Relaxed structures from a DFT study of interstitial H at the Σ9 (221)[1-10] symmetric tilt grain boundary in diamond-cubic Si

They can include metastable forms and reference structures, such as a clean host or a free molecule. Learned potentials proposed many of the starting structures, and made any amorphous part.

A periodic cell (HSi204, charge -1), relaxed in r2SCAN:
205
Lattice="11.549 0 0 0 11.549 0 0 0 31.0026" pbc="T T T"
Si 2.885 6.936 0.266
Si 6.736 6.935 0.266
Si 10.584 6.94 0.262
Si 0.957 5.627 0.686
Si 4.811 5.622 0.689
Si 8.662 5.622 0.686
Si 0.961 10.049 1.241
Si 4.814 10.048 1.245
Si 8.668 10.051 1.241
Si 2.885 8.791 1.656
Si 6.745 8.794 1.651
Si 10.589 8.788 1.66
Si 2.89 1.526 2.088
Si 6.735 1.53 2.1
Si 10.588 1.533 2.1
Si 0.964 0.325 2.701
Si 4.813 0.321 2.708
Si 8.663 0.327 2.702
Si 0.956 4.846 2.91
Si 4.807 4.834 2.915
Si 8.661 4.832 2.909
Si 2.87 3.538 3.308
Si 6.736 3.54 3.334
Si 10.588 3.542 3.336
Si 2.878 8.044 3.896
Si 6.753 8.044 3.888
Si 10.601 8.028 3.9
Si 8.673 6.737 4.317
Si 4.817 6.764 4.298
Si 0.972 6.727 4.354
Si 0.958 11.203 4.919
Si 4.821 11.224 4.934
Si 8.665 11.215 4.923
Si 2.895 9.937 5.304
Si 6.739 9.931 5.301
Si 10.585 9.922 5.304
Si 2.857 2.842 5.58
Si 6.726 2.896 5.637
Si 10.578 2.897 5.644
Si 0.94 1.624 6.181
Si 8.652 1.642 6.19
Si 4.796 1.658 6.204
Si 1.102 6.006 6.615
Si 4.858 6.144 6.568
Si 8.691 6.075 6.592
Si 6.743 4.806 7.018
Si 10.642 4.817 7.014
Si 3.162 4.611 7.086
H 4.533 3.675 7.407
Si 2.874 9.306 7.552
Si 6.749 9.314 7.553
Si 10.602 9.296 7.554
Si 0.969 7.984 7.918
Si 8.671 8.02 7.939
Si 4.815 8.05 7.941
Si 0.959 0.994 8.474
Si 4.802 0.989 8.474
Si 8.659 0.994 8.474
Si 2.881 11.238 8.91
Si 6.733 11.246 8.91
Si 10.585 11.24 8.904
Si 6.72 4.147 9.293
Si 10.578 4.15 9.291
Si 2.86 4.137 9.367
Si 0.937 2.892 9.881
Si 4.799 2.893 9.867
Si 8.651 2.905 9.858
Si 0.956 7.4 10.181
Si 4.806 7.389 10.184
Si 8.659 7.39 10.188
Si 2.872 6.12 10.594
Si 6.734 6.108 10.575
Si 10.586 6.111 10.574
Si 2.881 10.585 11.185
Si 6.734 10.585 11.185
Si 10.581 10.588 11.183
Si 0.955 9.283 11.599
Si 4.807 9.28 11.598
Si 8.658 9.281 11.599
Si 0.952 2.228 12.176
Si 4.815 2.23 12.166
Si 8.656 2.237 12.161
Si 2.886 0.943 12.593
Si 6.736 0.94 12.597
Si 10.577 0.94 12.597
Si 6.731 5.45 12.795
Si 10.584 5.449 12.794
Si 2.886 5.456 12.807
Si 0.96 4.244 13.402
Si 4.809 4.24 13.403
Si 8.657 4.245 13.399
Si 0.959 8.536 13.843
Si 4.809 8.537 13.843
Si 8.659 8.534 13.842
Si 2.885 7.279 14.266
Si 6.733 7.275 14.254
Si 10.584 7.274 14.254
Si 2.882 0.153 14.815
Si 6.738 0.151 14.819
Si 10.579 0.15 14.819
Si 0.958 10.389 15.236
Si 4.809 10.391 15.235
Si 8.658 10.383 15.241
Si 0.96 4.617 15.761
Si 4.809 4.618 15.76
Si 8.658 4.616 15.758
Si 2.885 5.931 16.185
Si 6.734 5.93 16.179
Si 10.583 5.929 16.179
Si 2.885 1.499 16.74
Si 6.735 1.498 16.742
Si 10.583 1.498 16.742
Si 0.96 2.761 17.15
Si 4.81 2.761 17.149
Si 8.659 2.761 17.15
Si 0.96 10.016 17.594
Si 4.809 10.016 17.594
Si 8.659 10.014 17.598
Si 2.885 11.222 18.199
Si 6.734 11.221 18.201
Si 10.584 11.221 18.201
Si 2.885 6.714 18.409
Si 6.735 6.714 18.405
Si 10.584 6.714 18.404
Si 0.96 8.008 18.833
Si 4.81 8.008 18.833
Si 8.66 8.007 18.835
Si 0.96 3.503 19.393
Si 4.81 3.503 19.393
Si 8.66 3.503 19.393
Si 2.885 4.806 19.814
Si 6.734 4.807 19.812
Si 10.585 4.807 19.812
Si 2.885 0.331 20.418
Si 6.735 0.331 20.419
Si 10.585 0.331 20.419
Si 0.961 1.614 20.807
Si 4.81 1.614 20.807
Si 8.66 1.614 20.806
Si 0.96 8.662 21.136
Si 4.811 8.662 21.135
Si 8.66 8.662 21.136
Si 2.885 9.917 21.698
Si 6.735 9.917 21.699
Si 10.585 9.917 21.698
Si 2.886 5.459 22.088
Si 6.735 5.459 22.087
Si 10.585 5.459 22.087
Si 0.961 6.758 22.526
Si 4.811 6.758 22.527
Si 8.66 6.757 22.526
Si 0.961 2.246 23.052
Si 4.81 2.245 23.052
Si 8.66 2.246 23.052
Si 2.886 3.529 23.453
Si 6.735 3.529 23.452
Si 10.585 3.53 23.452
Si 2.886 10.566 23.978
Si 6.736 10.566 23.978
Si 10.585 10.566 23.978
Si 0.961 0.316 24.417
Si 4.811 0.316 24.417
Si 8.66 0.316 24.417
Si 0.961 7.407 24.806
Si 4.811 7.407 24.806
Si 8.661 7.406 24.805
Si 2.886 8.662 25.369
Si 6.737 8.662 25.369
Si 10.585 8.662 25.368
Si 2.886 4.161 25.698
Si 6.735 4.161 25.697
Si 10.585 4.161 25.697
Si 0.961 5.444 26.086
Si 4.811 5.444 26.086
Si 8.66 5.444 26.085
Si 0.962 0.968 26.692
Si 4.811 0.968 26.692
Si 8.66 0.969 26.692
Si 2.886 2.272 27.112
Si 6.735 2.272 27.112
Si 10.586 2.272 27.111
Si 2.887 9.316 27.671
Si 6.737 9.315 27.671
Si 10.585 9.316 27.669
Si 0.961 10.609 28.097
Si 4.813 10.608 28.096
Si 8.661 10.611 28.099
Si 0.962 6.103 28.304
Si 4.811 6.103 28.305
Si 8.66 6.103 28.303
Si 2.886 7.308 28.91
Si 6.736 7.307 28.91
Si 10.585 7.309 28.907
Si 2.886 3.014 29.355
Si 6.736 3.015 29.355
Si 10.586 3.017 29.353
Si 0.962 4.278 29.765
Si 4.811 4.277 29.765
Si 8.661 4.278 29.763
Si 0.96 11.395 30.32
Si 4.814 11.39 30.321
Si 8.664 11.4 30.322
Si 2.889 1.152 30.737
Si 6.736 1.159 30.744
Si 10.588 1.163 30.743

A periodic cell (HSi204, charge -1), relaxed in r2SCAN:
205
Lattice="11.549 0 0 0 11.549 0 0 0 31.0026" pbc="T T T"
Si 2.885 6.944 0.268
Si 10.587 6.944 0.268
Si 6.736 6.952 0.255
Si 0.962 5.627 0.689
Si 4.816 5.637 0.68
Si 8.656 5.637 0.68
Si 4.809 10.055 1.247
Si 8.662 10.055 1.247
Si 0.961 10.068 1.271
Si 2.883 8.798 1.663
Si 6.736 8.799 1.654
Si 10.588 8.798 1.663
Si 2.877 1.529 2.098
Si 6.736 1.535 2.102
Si 10.595 1.529 2.098
Si 4.808 0.333 2.705
Si 8.664 0.333 2.705
Si 0.962 0.33 2.755
Si 0.961 4.838 2.913
Si 4.816 4.848 2.9
Si 8.656 4.848 2.9
Si 2.9 3.548 3.308
Si 6.736 3.548 3.332
Si 10.571 3.548 3.308
Si 6.736 8.043 3.893
Si 2.886 8.062 3.908
Si 10.586 8.062 3.908
Si 0.962 6.754 4.312
Si 4.809 6.75 4.315
Si 8.663 6.75 4.315
Si 4.805 11.207 4.921
Si 8.666 11.206 4.921
Si 0.961 11.348 5.019
Si 6.736 9.933 5.301
Si 2.848 9.969 5.302
Si 10.623 9.969 5.302
Si 2.937 2.904 5.595
Si 6.736 2.886 5.638
Si 10.535 2.904 5.595
Si 4.82 1.629 6.181
Si 8.652 1.629 6.181
Si 0.962 1.903 6.383
Si 0.962 6.08 6.58
Si 4.808 6.09 6.589
Si 8.664 6.09 6.589
Si 2.885 4.782 7.011
Si 6.736 4.799 7.016
Si 10.587 4.782 7.011
H 0.961 3.28 7.319
Si 2.89 9.297 7.54
Si 10.583 9.297 7.54
Si 6.736 9.312 7.551
Si 0.962 8.017 7.936
Si 4.817 8.023 7.94
Si 8.655 8.023 7.94
Si 0.962 0.928 8.53
Si 4.804 0.983 8.47
Si 8.668 0.984 8.47
Si 2.894 11.208 8.923
Si 6.736 11.245 8.907
Si 10.578 11.208 8.923
Si 2.881 4.13 9.289
Si 6.736 4.138 9.295
Si 10.591 4.131 9.289
Si 0.962 2.872 9.861
Si 4.809 2.89 9.859
Si 8.664 2.89 9.859
Si 0.962 7.38 10.184
Si 4.81 7.384 10.187
Si 8.663 7.384 10.187
Si 2.888 6.095 10.57
Si 6.736 6.103 10.573
Si 10.585 6.095 10.57
Si 2.895 10.569 11.195
Si 6.736 10.578 11.182
Si 10.578 10.569 11.195
Si 0.962 9.27 11.599
Si 4.817 9.268 11.608
Si 8.656 9.269 11.608
Si 0.962 2.233 12.166
Si 4.811 2.228 12.162
Si 8.662 2.228 12.162
Si 2.885 0.936 12.592
Si 6.736 0.936 12.589
Si 10.588 0.936 12.592
Si 2.884 5.443 12.794
Si 6.736 5.443 12.794
Si 10.588 5.442 12.794
Si 0.962 4.235 13.407
Si 4.81 4.237 13.399
Si 8.662 4.237 13.399
Si 0.962 8.529 13.843
Si 4.815 8.526 13.849
Si 8.658 8.526 13.849
Si 2.887 7.269 14.254
Si 6.736 7.264 14.261
Si 10.586 7.269 14.254
Si 2.888 0.149 14.815
Si 6.736 0.149 14.815
Si 10.584 0.149 14.815
Si 0.962 10.385 15.234
Si 4.812 10.383 15.237
Si 8.66 10.383 15.237
Si 0.962 4.615 15.762
Si 4.81 4.61 15.758
Si 8.662 4.609 15.758
Si 2.887 5.926 16.18
Si 6.736 5.919 16.182
Si 10.585 5.926 16.18
Si 2.886 1.494 16.74
Si 6.736 1.495 16.74
Si 10.586 1.494 16.74
Si 0.962 2.758 17.15
Si 4.811 2.756 17.15
Si 8.662 2.756 17.15
Si 0.962 10.013 17.593
Si 4.812 10.014 17.595
Si 8.661 10.014 17.595
Si 2.886 11.218 18.2
Si 6.736 11.22 18.2
Si 10.586 11.218 18.2
Si 2.887 6.712 18.404
Si 6.736 6.711 18.405
Si 10.585 6.712 18.404
Si 0.962 8.006 18.832
Si 4.812 8.006 18.833
Si 8.661 8.006 18.833
Si 0.962 3.501 19.393
Si 4.811 3.501 19.392
Si 8.661 3.501 19.392
Si 2.886 4.806 19.812
Si 6.736 4.805 19.813
Si 10.586 4.806 19.812
Si 2.886 0.33 20.418
Si 6.736 0.331 20.418
Si 10.586 0.33 20.418
Si 0.962 1.613 20.808
Si 4.811 1.613 20.807
Si 8.661 1.613 20.807
Si 0.962 8.661 21.135
Si 4.811 8.661 21.135
Si 8.661 8.661 21.135
Si 2.886 9.917 21.698
Si 6.736 9.917 21.698
Si 10.586 9.917 21.698
Si 2.886 5.459 22.087
Si 6.736 5.459 22.087
Si 10.586 5.459 22.087
Si 0.962 6.758 22.527
Si 4.811 6.758 22.526
Si 8.661 6.758 22.526
Si 0.962 2.245 23.053
Si 4.811 2.246 23.052
Si 8.661 2.246 23.052
Si 2.886 3.53 23.453
Si 6.736 3.53 23.453
Si 10.586 3.53 23.453
Si 2.886 10.567 23.978
Si 6.736 10.568 23.977
Si 10.586 10.567 23.978
Si 0.962 0.317 24.419
Si 4.811 0.317 24.418
Si 8.661 0.317 24.418
Si 0.962 7.408 24.807
Si 4.811 7.408 24.805
Si 8.661 7.408 24.806
Si 2.886 8.663 25.369
Si 6.736 8.664 25.367
Si 10.585 8.663 25.369
Si 2.886 4.162 25.698
Si 6.736 4.163 25.698
Si 10.586 4.162 25.698
Si 0.961 5.446 26.087
Si 4.81 5.445 26.085
Si 8.661 5.445 26.085
Si 0.961 0.969 26.695
Si 4.811 0.971 26.693
Si 8.661 0.971 26.693
Si 2.886 2.275 27.114
Si 6.736 2.275 27.113
Si 10.586 2.275 27.114
Si 2.886 9.318 27.671
Si 6.736 9.321 27.667
Si 10.586 9.318 27.671
Si 0.961 10.611 28.102
Si 4.811 10.613 28.1
Si 8.661 10.613 28.1
Si 0.961 6.106 28.306
Si 4.81 6.106 28.303
Si 8.662 6.106 28.303
Si 2.886 7.312 28.911
Si 6.736 7.314 28.901
Si 10.586 7.312 28.911
Si 2.886 3.017 29.358
Si 6.736 3.019 29.356
Si 10.586 3.017 29.358
Si 0.961 4.281 29.766
Si 4.811 4.282 29.764
Si 8.661 4.282 29.764
Si 0.961 11.391 30.331
Si 4.81 11.399 30.325
Si 8.661 11.399 30.325
Si 2.883 1.159 30.745
Si 6.736 1.163 30.745
Si 10.589 1.158 30.745

A periodic cell (HSi204, charge -1), relaxed in r2SCAN:
205
Lattice="11.549 0 0 0 11.549 0 0 0 31.0026" pbc="T T T"
Si 1.254 1.816 0.155
Si 5.104 1.816 0.15
Si 8.953 1.816 0.155
Si 3.179 3.126 0.575
Si 7.028 3.126 0.575
Si 10.878 3.126 0.575
Si 3.178 8.899 1.097
Si 7.029 8.899 1.097
Si 10.878 8.9 1.098
Si 1.253 7.588 1.517
Si 5.103 7.589 1.518
Si 8.954 7.588 1.517
Si 1.253 0.464 2.076
Si 5.103 0.46 2.067
Si 8.953 0.464 2.076
Si 3.178 10.753 2.485
Si 7.028 10.753 2.485
Si 10.877 10.755 2.486
Si 3.179 3.491 2.932
Si 7.027 3.49 2.932
Si 10.878 3.49 2.932
Si 1.254 2.288 3.535
Si 5.103 2.282 3.525
Si 8.952 2.287 3.536
Si 1.252 6.792 3.738
Si 5.103 6.793 3.74
Si 8.954 6.792 3.738
Si 3.178 5.5 4.165
Si 7.028 5.5 4.165
Si 10.878 5.498 4.165
Si 3.178 10 4.725
Si 7.029 10.001 4.725
Si 10.878 10.003 4.726
Si 1.253 8.698 5.143
Si 5.104 8.698 5.146
Si 8.954 8.698 5.143
Si 5.103 1.611 5.737
Si 1.255 1.621 5.753
Si 8.952 1.622 5.754
Si 3.177 0.337 6.137
Si 7.029 0.338 6.137
Si 10.878 0.341 6.14
Si 3.18 4.84 6.465
Si 7.028 4.841 6.465
Si 10.878 4.841 6.467
Si 1.255 3.586 7.028
Si 5.104 3.576 7.005
Si 8.953 3.587 7.028
Si 1.253 8.041 7.418
Si 5.103 8.042 7.422
Si 8.955 8.041 7.417
Si 3.178 6.747 7.856
Si 7.029 6.747 7.855
Si 10.879 6.743 7.856
Si 7.03 11.25 8.381
Si 3.177 11.251 8.382
Si 10.878 11.255 8.384
Si 1.252 9.969 8.782
Si 5.104 9.971 8.787
Si 8.957 9.969 8.782
Si 1.256 2.929 9.305
Si 5.105 2.922 9.281
Si 8.952 2.929 9.305
Si 3.179 1.632 9.739
Si 7.031 1.631 9.738
Si 10.879 1.639 9.741
Si 3.164 6.103 10.136
Si 7.042 6.103 10.136
Si 10.878 6.078 10.131
Si 5.104 4.843 10.623
Si 1.255 4.833 10.694
Si 8.953 4.834 10.694
Si 1.239 9.318 11.022
Si 5.104 9.339 11.035
Si 8.969 9.318 11.023
Si 10.878 8.029 11.415
Si 3.177 8.064 11.414
Si 7.032 8.064 11.414
Si 3.156 0.941 12
Si 7.053 0.942 12
Si 10.88 0.99 12.015
Si 1.232 11.207 12.427
Si 5.105 11.232 12.44
Si 8.979 11.207 12.426
Si 5.102 3.85 12.744
Si 1.254 4.203 13
Si 8.954 4.203 13
Si 3.126 2.826 13.399
Si 7.082 2.826 13.398
Si 10.88 2.905 13.419
Si 10.878 7.408 13.648
Si 3.137 7.455 13.645
Si 7.074 7.456 13.645
H 5.105 4.983 13.969
Si 1.25 6.206 14.259
Si 8.959 6.206 14.259
Si 5.106 6.538 14.418
Si 1.238 10.525 14.686
Si 5.104 10.507 14.688
Si 8.972 10.525 14.687
Si 10.879 9.25 15.095
Si 3.164 9.278 15.106
Si 7.045 9.279 15.106
Si 3.181 2.133 15.655
Si 7.029 2.132 15.654
Si 10.88 2.154 15.655
Si 1.247 0.836 16.073
Si 5.105 0.821 16.071
Si 8.964 0.836 16.073
Si 1.256 6.611 16.61
Si 8.953 6.611 16.61
Si 5.104 6.735 16.724
Si 10.879 7.914 17.022
Si 3.138 7.969 17.058
Si 7.071 7.969 17.059
Si 3.185 3.506 17.566
Si 7.026 3.506 17.564
Si 10.88 3.504 17.577
Si 1.258 4.755 17.993
Si 5.106 4.777 17.979
Si 8.953 4.755 17.992
Si 1.255 0.474 18.433
Si 5.106 0.466 18.431
Si 8.956 0.474 18.433
Si 3.185 1.677 19.027
Si 7.026 1.677 19.027
Si 10.88 1.677 19.035
Si 10.879 8.716 19.246
Si 3.16 8.738 19.275
Si 7.05 8.738 19.275
Si 1.242 10.026 19.69
Si 5.105 10.013 19.678
Si 8.967 10.025 19.69
Si 1.257 5.5 20.234
Si 5.105 5.503 20.229
Si 8.953 5.5 20.234
Si 10.88 6.803 20.649
Si 3.178 6.806 20.65
Si 7.031 6.806 20.651
Si 3.181 2.328 21.251
Si 7.028 2.328 21.251
Si 10.879 2.329 21.257
Si 1.256 3.608 21.644
Si 5.104 3.611 21.641
Si 8.953 3.608 21.644
Si 1.247 10.666 21.988
Si 5.104 10.659 21.979
Si 8.961 10.666 21.988
Si 3.179 0.365 22.535
Si 7.03 0.365 22.535
Si 10.879 0.373 22.55
Si 3.18 7.451 22.927
Si 7.03 7.451 22.927
Si 10.879 7.45 22.925
Si 1.254 8.75 23.364
Si 5.104 8.749 23.364
Si 8.955 8.75 23.364
Si 1.256 4.235 23.89
Si 5.104 4.236 23.888
Si 8.953 4.235 23.89
Si 3.18 5.518 24.289
Si 7.029 5.518 24.289
Si 10.879 5.517 24.287
Si 3.179 1.006 24.816
Si 7.029 1.006 24.816
Si 10.879 1.011 24.826
Si 1.256 2.304 25.257
Si 5.104 2.303 25.252
Si 8.952 2.304 25.256
Si 1.254 9.391 25.645
Si 5.104 9.391 25.645
Si 8.954 9.391 25.644
Si 3.179 10.645 26.203
Si 7.029 10.645 26.203
Si 10.879 10.646 26.206
Si 3.179 6.143 26.535
Si 7.029 6.143 26.535
Si 10.878 6.143 26.534
Si 1.254 7.425 26.921
Si 5.104 7.425 26.921
Si 8.954 7.425 26.921
Si 1.255 2.949 27.531
Si 5.104 2.948 27.527
Si 8.952 2.949 27.531
Si 3.18 4.251 27.948
Si 7.028 4.251 27.948
Si 10.878 4.25 27.946
Si 3.179 11.291 28.508
Si 7.029 11.291 28.507
Si 10.878 11.291 28.509
Si 1.254 1.036 28.932
Si 5.104 1.036 28.928
Si 8.953 1.036 28.932
Si 1.254 8.077 29.141
Si 5.103 8.077 29.141
Si 8.953 8.077 29.141
Si 3.179 9.28 29.744
Si 7.028 9.28 29.744
Si 10.878 9.28 29.745
Si 3.179 4.986 30.191
Si 7.027 4.986 30.191
Si 10.878 4.985 30.19
Si 1.253 6.247 30.595
Si 5.103 6.247 30.597
Si 8.953 6.247 30.595

A periodic cell (HSi204, charge -1), relaxed in r2SCAN:
205
Lattice="11.549 0 0 0 11.549 0 0 0 31.0026" pbc="T T T"
Si 2.893 6.951 0.295
Si 6.741 6.951 0.295
Si 10.591 6.951 0.29
Si 0.969 5.644 0.714
Si 4.817 5.641 0.721
Si 8.665 5.644 0.714
Si 0.967 10.065 1.269
Si 4.816 10.068 1.268
Si 8.667 10.065 1.269
Si 2.893 8.808 1.678
Si 6.74 8.808 1.678
Si 10.591 8.806 1.677
Si 2.892 1.546 2.122
Si 6.742 1.546 2.121
Si 10.591 1.545 2.124
Si 0.968 0.342 2.725
Si 4.817 0.344 2.725
Si 8.666 0.342 2.725
Si 0.967 4.848 2.933
Si 4.817 4.849 2.939
Si 8.666 4.848 2.933
Si 2.892 3.554 3.357
Si 6.742 3.554 3.357
Si 10.591 3.554 3.356
Si 2.893 8.059 3.917
Si 6.741 8.059 3.917
Si 10.592 8.058 3.917
Si 0.968 6.756 4.334
Si 4.817 6.757 4.338
Si 8.666 6.756 4.334
Si 0.968 11.227 4.941
Si 4.817 11.229 4.941
Si 8.666 11.227 4.941
Si 2.893 9.947 5.329
Si 6.741 9.947 5.329
Si 10.591 9.946 5.329
Si 2.892 2.896 5.656
Si 6.742 2.896 5.656
Si 10.592 2.897 5.655
Si 0.967 1.642 6.215
Si 4.817 1.642 6.218
Si 8.667 1.641 6.214
Si 0.969 6.1 6.606
Si 4.817 6.1 6.609
Si 8.665 6.101 6.606
Si 2.893 4.801 7.043
Si 6.742 4.801 7.043
Si 10.592 4.804 7.038
Si 2.893 9.312 7.572
Si 6.741 9.312 7.572
Si 10.591 9.31 7.572
Si 0.969 8.03 7.969
Si 4.817 8.028 7.972
Si 8.665 8.03 7.969
Si 0.967 0.988 8.49
Si 4.817 0.99 8.495
Si 8.667 0.988 8.49
Si 2.893 11.241 8.935
Si 6.742 11.24 8.935
Si 10.591 11.241 8.933
Si 2.892 4.148 9.319
Si 6.743 4.148 9.32
Si 10.592 4.154 9.312
Si 0.964 2.896 9.868
Si 4.818 2.895 9.881
Si 8.671 2.896 9.868
Si 0.97 7.394 10.212
Si 4.817 7.392 10.214
Si 8.665 7.394 10.212
Si 2.893 6.11 10.599
Si 6.742 6.11 10.599
Si 10.592 6.116 10.593
Si 2.893 10.584 11.21
Si 6.742 10.584 11.21
Si 10.592 10.583 11.207
Si 0.968 9.281 11.626
Si 4.817 9.277 11.63
Si 8.667 9.281 11.626
Si 0.96 2.238 12.161
Si 4.818 2.239 12.181
Si 8.677 2.237 12.161
Si 10.593 0.941 12.609
Si 2.884 0.955 12.598
Si 6.753 0.955 12.598
Si 2.891 5.443 12.814
Si 6.745 5.444 12.815
Si 10.592 5.451 12.808
Si 0.959 4.235 13.4
Si 4.818 4.244 13.417
Si 8.677 4.235 13.4
Si 0.967 8.532 13.867
Si 4.818 8.535 13.875
Si 8.669 8.532 13.867
Si 2.89 7.27 14.275
Si 6.746 7.27 14.275
Si 10.593 7.269 14.276
Si 2.877 0.179 14.821
Si 6.759 0.179 14.822
Si 10.592 0.156 14.839
Si 4.817 10.444 15.195
Si 0.968 10.391 15.254
Si 8.667 10.391 15.254
Si 0.943 4.58 15.749
Si 8.693 4.579 15.749
Si 4.818 4.606 15.776
Si 2.863 5.884 16.165
Si 6.773 5.884 16.165
Si 10.593 5.913 16.194
Si 2.892 1.491 16.772
Si 6.744 1.491 16.772
Si 10.593 1.491 16.772
Si 0.966 2.752 17.177
Si 4.818 2.753 17.17
Si 8.671 2.752 17.177
Si 4.818 10.029 17.515
Si 0.966 10.014 17.612
Si 8.669 10.014 17.613
Si 2.897 11.198 18.222
Si 6.739 11.198 18.222
Si 10.592 11.215 18.228
Si 4.819 7.875 18.343
Si 2.848 6.67 18.361
Si 6.788 6.67 18.36
Si 10.593 6.714 18.424
Si 0.971 8.01 18.853
Si 8.666 8.009 18.852
Si 0.972 3.513 19.419
Si 4.818 3.507 19.413
Si 8.664 3.512 19.418
Si 2.9 4.816 19.837
Si 6.736 4.816 19.837
Si 10.592 4.814 19.838
H 4.818 8.407 19.962
Si 2.9 0.335 20.441
Si 6.736 0.335 20.441
Si 10.593 0.338 20.446
Si 0.973 1.62 20.829
Si 4.818 1.623 20.833
Si 8.663 1.619 20.829
Si 0.972 8.673 21.163
Si 8.663 8.673 21.162
Si 4.817 8.788 21.553
Si 10.592 9.926 21.729
Si 2.844 9.977 21.801
Si 6.791 9.977 21.8
Si 2.893 5.476 22.113
Si 6.742 5.476 22.113
Si 10.592 5.476 22.113
Si 4.817 6.74 22.637
Si 0.969 6.772 22.554
Si 8.666 6.773 22.554
Si 0.967 2.26 23.081
Si 4.817 2.261 23.081
Si 8.667 2.26 23.081
Si 2.893 3.545 23.478
Si 6.742 3.545 23.478
Si 10.592 3.544 23.477
Si 10.591 10.586 24.013
Si 2.867 10.611 24.057
Si 6.768 10.611 24.057
Si 4.817 0.336 24.455
Si 0.947 0.354 24.479
Si 8.687 0.353 24.48
Si 0.967 7.426 24.837
Si 8.668 7.426 24.837
Si 4.817 7.412 24.884
Si 2.889 8.679 25.409
Si 6.746 8.678 25.409
Si 10.592 8.678 25.398
Si 2.892 4.177 25.728
Si 6.743 4.177 25.728
Si 10.592 4.178 25.726
Si 4.818 5.447 26.149
Si 0.968 5.461 26.113
Si 8.668 5.461 26.113
Si 0.955 1.002 26.747
Si 4.817 0.993 26.727
Si 8.68 1.002 26.746
Si 2.891 2.292 27.146
Si 6.744 2.292 27.146
Si 10.592 2.309 27.166
Si 2.89 9.332 27.707
Si 6.745 9.332 27.707
Si 10.592 9.331 27.7
Si 0.965 10.627 28.129
Si 4.817 10.626 28.124
Si 8.67 10.627 28.129
Si 0.968 6.119 28.334
Si 8.666 6.119 28.333
Si 4.817 6.11 28.359
Si 2.892 7.322 28.942
Si 6.743 7.322 28.942
Si 10.592 7.322 28.936
Si 2.892 3.034 29.387
Si 6.742 3.034 29.387
Si 10.591 3.046 29.4
Si 0.97 4.297 29.798
Si 4.817 4.287 29.812
Si 8.663 4.297 29.798
Si 4.817 11.414 30.348
Si 0.965 11.414 30.351
Si 8.669 11.414 30.351
Si 2.891 1.174 30.769
Si 6.743 1.174 30.769
Si 10.592 1.178 30.773
